{"compound": "silanol-terminated SiO2 (α-cristobalite, (101) face) with 4.9 single ≡Si–OH sites per nm²", "system": "surface O atom (bonded to Si, and to W of the adsorbate; 0.3 Å below the adsorbate-free surface's top heavy atom) beside the adsorbed product of the step O-WCl4* + AlMe3 → O-WMeCl3* + AlMe2Cl (earlier: WCl5 binds at O-H and loses Cl as HCl), coverage 0.61 per nm²", "method": "r2SCAN on r2SCAN+rVV10 geometries", "remark": "the product may have lower forms", "Bader charge of O (ground state) [e]": -1.31, "Bader charge of O (with the core hole, counting its charge) [e]": -0.80}